Within B1WC, ScAl<sub>4</sub>Sb<sub>5</sub> in I-4 is found to have a calculated minimum vertical band gap of 2.209 eV.

Within hybrid DFT (HSE06), NaAgGa<sub>2</sub>Te<sub>4</sub> in I-4 (-0.75% biaxial strain in the (001) plane) is found to have an out-of-plane strain ε<sub>⊥</sub> for the (001) orientation of 1.122 %.